Calculated properties

formula & case & theory & remark & result \\
\hline
one Se atom on free-standing graphene with a 55-77 Stone-Wales defect & permeation TS & r2SCAN+rVV10 & bonds of the sheet break open; the atom heals the defect & d$_{⊥}$ from the sheet midplane 0.20 Å; q$_{Bader}$(Se) 0.65 e; Se magnetic moment integrated in the PAW sphere 0.00 μB; distance d(Se–C) from the guest Se to the sheet's closest C 1.78 Å; maximum displacement d$_{max}$ of any atom in the sheet 3.07 Å; sheet deformation energy 8.81 eV \\
one Sr atom on free-standing monolayer 1H-MoSe2 with two Se vacancies, one in each face and as close as they can be & at the transition state for passing through & r2SCAN+rVV10 & - & normal distance to the central plane of the 2D layer 0.71 Å; q$_{Bader}$(Sr) 1.38 e; Hirshfeld-partitioned spin magnetization on Sr 0.27 μB; N↑ − N↓ 2 μB; minimum Sr–Se distance 3.08 Å; minimum Sr–Mo distance 3.08 Å \\
one C atom on free-standing graphene with a 55-77 Stone-Wales defect & in its as-landed position & r2SCAN+rVV10 & bonds of the sheet break open & d$_{⊥}$ from the sheet midplane 1.31 Å; q$_{Bader}$(C) -0.12 e; C magnetic moment integrated in the PAW sphere 0.12 μB; shortest distance from the guest C to the sheet's C 1.39 Å; maximum displacement d$_{max}$ of any atom in the sheet 0.97 Å; total m$_{spin}$ 0.00 μB \\
one Cs atom on free-standing monolayer h-BN with a six-atom hole (one ring) & where it lands & r2SCAN+rVV10 & this method missed its lab check & normal distance to the central plane of the 2D layer 1.35 Å \\